Simulation summary

compound  symmetry  method  result
Sr5Al5Sn  P-6m2  the bands' velocities (r2SCAN, with PBEsol's spin-orbit correction)  r2SCAN plasma frequency 2.51 eV
NdZrH4  P4/mmm  DFT (r2SCAN)  r2SCAN plasma frequency 3.71 eV; r2SCAN resistivity of a square wire of width 8 nm at room temperature 27.0 uOhm cm; ρph(77 K) from Ziman's formula with r2SCAN 2.59 uOhm cm; Drude momentum relaxation time at room temperature calculated with r²SCAN 19.1 fs; temperature coefficient of the phonon-limited resistivity at room temperature 0.398 % per K; ratio of the largest to the smallest principal resistivity calculated with r2SCAN 1.10
Sc2OsIr  Fm-3m  DFT (r2SCAN)  r2SCAN plasma frequency 7.12 eV; r2SCAN resistivity of a square wire of width 8 nm at room temperature 9.1 uOhm cm; ρph(77 K) from Ziman's formula with r2SCAN 0.46 uOhm cm; Drude momentum relaxation time at room temperature calculated with r²SCAN 29.4 fs; temperature coefficient of the phonon-limited resistivity at room temperature 0.375 % per K; ratio of the largest to the smallest principal resistivity calculated with r2SCAN 1.00
AuCdSn  F-43m, No. 216  DFT (r2SCAN)  r2SCAN plasma frequency 6.78 eV; r2SCAN resistivity of a square wire of width 8 nm at room temperature 23.8 uOhm cm; ρph(77 K) from Ziman's formula with r2SCAN 1.92 uOhm cm; Drude scattering time τ at room temperature 11.75 fs; r2SCAN phonon-limited TCR at room temperature 0.343 % per K; ratio of the largest to the smallest principal resistivity calculated with r2SCAN 1.00
Sr6CuAg  P-31c, No. 163  DFT (r2SCAN)  r2SCAN plasma frequency 1.84 eV; r2SCAN resistivity of a square wire of width 8 nm at room temperature 128.2 uOhm cm; ρph(77 K) from Ziman's formula with r2SCAN 14.87 uOhm cm; Drude scattering time τ at room temperature 22.6 fs; r2SCAN phonon-limited TCR at room temperature 0.338 % per K; ratio of the largest to the smallest principal resistivity calculated with r2SCAN 1.04
ScZrOs2  Fm-3m, No. 225  DFT (r2SCAN)  r2SCAN plasma frequency 6.25 eV; r2SCAN resistivity of a square wire of width 8 nm at room temperature 14.8 uOhm cm; ρph(77 K) from Ziman's formula with r2SCAN 0.74 uOhm cm; Drude momentum relaxation time at room temperature calculated with r²SCAN 25.1 fs; temperature coefficient of the phonon-limited resistivity at room temperature 0.367 % per K; ratio of the largest to the smallest principal resistivity calculated with r2SCAN 1.00
Lu4S3  R-3m, No. 166  DFT (r2SCAN)  r2SCAN plasma frequency 2.55 eV; r2SCAN resistivity of a square wire of width 8 nm at room temperature 88.4 uOhm cm; ρph(77 K) from Ziman's formula with r2SCAN 12.95 uOhm cm; Drude scattering time τ at room temperature 11.4 fs; r2SCAN phonon-limited TCR at room temperature 0.353 % per K; ratio of the largest to the smallest principal resistivity calculated with r2SCAN 1.83
AcCdIn  C2/m, No. 12  the bands' velocities (r2SCAN, with PBEsol's spin-orbit correction)  r2SCAN plasma frequency 2.68 eV
Sc4Rh7Ge6  Im-3m, No. 229  DFT (r2SCAN)  r2SCAN plasma frequency 2.89 eV; r2SCAN resistivity of a square wire of width 8 nm at room temperature 64.9 uOhm cm; ρph(77 K) from Ziman's formula with r2SCAN 5.95 uOhm cm; Drude momentum relaxation time at room temperature calculated with r²SCAN 13.8 fs; r2SCAN phonon-limited TCR at room temperature 0.368 % per K; ratio of the largest to the smallest principal resistivity calculated with r2SCAN 1.00
Pd3Bi2S2  I213, No. 199  the bands' velocities (r2SCAN, with PBEsol's spin-orbit correction)  r2SCAN plasma frequency 2.73 eV
Hf6ON2  P-31m  DFT (r2SCAN)  r2SCAN plasma frequency 2.66 eV; r2SCAN resistivity of a square wire of width 8 nm at room temperature 127.8 uOhm cm; ρph(77 K) from Ziman's formula with r2SCAN 15.85 uOhm cm; Drude momentum relaxation time at room temperature calculated with r²SCAN 6.3 fs; r2SCAN phonon-limited TCR at room temperature 0.392 % per K; resistivity anisotropy ρ_max/ρ_min 1.03
Zr8Sn  I4/mmm, No. 139  the bands' velocities (r2SCAN, with PBEsol's spin-orbit correction)  r2SCAN plasma frequency 3.08 eV
Zr2Pd2Au  Cmcm, No. 63  the bands' velocities (r2SCAN, with PBEsol's spin-orbit correction)  r2SCAN plasma frequency 3.29 eV
NdTh2As3  Immm  DFT (r2SCAN)  r2SCAN plasma frequency 4.75 eV; r2SCAN resistivity of a square wire of width 8 nm at room temperature 28.4 uOhm cm; ρph(77 K) from Ziman's formula with r2SCAN 3.00 uOhm cm; Drude momentum relaxation time at room temperature calculated with r²SCAN 12.8 fs; r2SCAN phonon-limited TCR at room temperature 0.353 % per K; resistivity anisotropy ρ_max/ρ_min 1.10
Hf4CN3  R-3m  DFT (r2SCAN)  r2SCAN plasma frequency 7.42 eV; r2SCAN resistivity of a square wire of width 8 nm at room temperature 24.9 uOhm cm; ρph(77 K) from Ziman's formula with r2SCAN 2.05 uOhm cm; Drude momentum relaxation time at room temperature calculated with r²SCAN 5.5 fs; temperature coefficient of the phonon-limited resistivity at room temperature 0.419 % per K; ratio of the largest to the smallest principal resistivity calculated with r2SCAN 1.31
Ho2Pt6B  R-3m, No. 166  DFT (r2SCAN)  r2SCAN plasma frequency 3.56 eV; r2SCAN resistivity of a square wire of width 8 nm at room temperature 49.7 uOhm cm; ρph(77 K) from Ziman's formula with r2SCAN 7.47 uOhm cm; Drude momentum relaxation time at room temperature calculated with r²SCAN 11.8 fs; r2SCAN phonon-limited TCR at room temperature 0.344 % per K; ratio of the largest to the smallest principal resistivity calculated with r2SCAN 1.71